First-principles data

Q: What does HSE06 give for lead tin sulfide (PbSnS2) in R3m, No. 160?
A: The theoretical widest gap in the density of states around EF is 0.780 eV and the theoretical gap between the highest occupied and lowest unoccupied levels is 0.780 eV.
When PbSnS2 (Pnma) is measured, the optical gap is 1.05 eV.